r2SCAN run on NdNiAl₄ intermetallic [No. 63], neutral Nd monovacancy, Nd-rich conditions finished: formation energy E_f = 3.55 eV
r2SCAN run on BaSr2MgSi2O8 [P-3m1], neutral Sr vacancy, Sr-rich finished: formation energy E_f = 9.62 eV
r2SCAN run on La₄Ga₂O₉ cuspidine, neutral La monovacancy, 4e site (0.17, 0.62, 0.57), under La-rich conditions finished: formation energy E_f = 12.57 eV
r²SCAN+rVV10 run on tetragonal double perovskite Cs₂AgAuCl₆, neutral Cs monovacancy, Cs-rich conditions finished: formation energy E_f = 5.21 eV
r²SCAN+rVV10 run on Mg₄TeSe₂S [No. 115], neutral Se monovacancy, Se-rich conditions finished: formation energy E_f = 4.54 eV
r2SCAN run on TiV2Ru [Immm], neutral V vacancy, V-rich finished: formation energy E_f = 3.29 eV
r²SCAN+U run on barium yttrium manganese oxide BaYMn₂O₅ [No. 129], neutral Y monovacancy, Y-rich conditions finished: formation energy E_f = 8.25 eV
r2SCAN run on BaBi2Mo4O16 [C2/c], neutral Mo vacancy, site 8f at 0.0 0.26 0.85, Mo-rich finished: formation energy E_f = 10.80 eV
r2SCAN run on D023-ZrGa₃ [No. 139], neutral Ga monovacancy, 4e site (0, 0, 0.38), under Ga-rich conditions finished: formation energy E_f = 0.86 eV
r2SCAN run on Sr₆CaZr(BO₃)₆ [No. 148], neutral Sr monovacancy, Sr-rich conditions finished: formation energy E_f = 10.02 eV
r2SCAN run on kyanite (Al₂SiO₅), neutral Si monovacancy, Wyckoff position 2i (0.21, 0.7, 0.07), Si-rich limit finished: formation energy E_f = 14.60 eV
r2SCAN run on SrBi₆O₄(PO₄)₄ [No. 2], neutral O monovacancy, Wyckoff position 2i (0.32, 0.91, 0.9), O-rich limit finished: formation energy E_f = 3.92 eV
r2SCAN run on LaAuGe [P63mc], neutral Ge vacancy, Ge-rich finished: formation energy E_f = 2.43 eV
r2SCAN run on barium magnesium germanide BaMgGe [No. 129], neutral Ge monovacancy, Ge-rich conditions finished: formation energy E_f = 2.77 eV
r2SCAN run on V2P [Pnma], neutral P vacancy, P-rich finished: formation energy E_f = 3.38 eV
r²SCAN+U run on nickel platinum fluoride NiPtF₆ [No. 148], neutral F monovacancy, F-rich conditions finished: formation energy E_f = 3.67 eV
r2SCAN run on Zn₂SeS [No. 160], neutral Se monovacancy, Se-rich conditions finished: formation energy E_f = 3.49 eV
r2SCAN run on hafnium platinum silicide HfPtSi [No. 62], neutral Pt monovacancy, Pt-rich conditions finished: formation energy E_f = 3.02 eV
r2SCAN run on lanthanum silver titanium oxide LaAgTiO₄ [No. 129], neutral O monovacancy, Wyckoff position 2c at (0.25, 0.25, 0.9), O-rich limit finished: formation energy E_f = 2.03 eV
r2SCAN run on iron silicide Fe₂Si [No. 164], neutral Fe monovacancy, Fe-rich growth, Wyckoff site 1b at x = 0, y = 0, z = 0.5 finished: formation energy E_f = 0.86 eV
r2SCAN run on B20 CoSi [P213], neutral Si vacancy, Si-rich finished: formation energy E_f = 2.31 eV
r2SCAN run on ZrCr5P3 [P21/m], neutral Cr vacancy, site 2e at 0.37 0.25 0.01, Cr-rich finished: formation energy E_f = 0.56 eV
r²SCAN+U run on LaVO3 [P21/c], neutral O vacancy, site 4e at 0.18 0.22 0.46, O-rich finished: formation energy E_f = 6.19 eV
r2SCAN run on monoclinic YNbO₄, neutral Nb monovacancy, Nb-rich conditions (remark: ends as O on Nb's site beside a vacancy of O) finished: formation energy E_f = 14.18 eV
r2SCAN run on RuSiP₃O₁₁ [No. 167], neutral O monovacancy, 36f site at (0.09, 0.22, 0.87), O-rich conditions finished: formation energy E_f = 3.63 eV
r2SCAN run on barium tantalum nitride Ba₂TaN₃ [No. 15], neutral Ba monovacancy, 8f site at (0.25, 0.2, 0.86), Ba-rich conditions finished: formation energy E_f = 5.56 eV
r2SCAN run on LaRu2Ge2 [I4/mmm], neutral La vacancy, La-rich finished: formation energy E_f = 4.91 eV
r2SCAN run on lanthanum silver tin sulfide La₃AgSnS₇ [No. 173], neutral Ag monovacancy, Ag-rich conditions finished: formation energy E_f = 1.45 eV
r2SCAN run on Fe₇Co₂ intermetallic [No. 164], neutral Co monovacancy, Co-rich conditions (remark: ends as Fe on Co's site beside a vacancy of Fe) finished: formation energy E_f = 2.24 eV
r2SCAN run on InTi4N3 [P63/mmc], neutral In vacancy, In-rich finished: formation energy E_f = 1.89 eV
r2SCAN run on calcium hafnium oxide Ca₆HfO₈ [No. 225], neutral Ca monovacancy, Ca-rich conditions finished: formation energy E_f = 9.51 eV
r2SCAN run on silver magnesium indium fluoride Ag₂MgInF₇ [No. 74], neutral Ag monovacancy, Wyckoff position 4c at (0.25, 0.25, 0.25), Ag-rich limit finished: formation energy E_f = 0.90 eV